Compound & Symmetry & Method & Electron density of states mass [m_e] & Effective density of conduction states at 300 K [per cm³] & Distance to the next conduction band [eV] & Hole mass [m_e] & Hole mass within layers [m_e] & Hole density of states mass [m_e] \\
\hline
USe2O7 & P-1 & r2SCAN+rVV10 & 28 & 3.7e+21 & 0.00 & 2.4 & 1.9 & 2.2 \\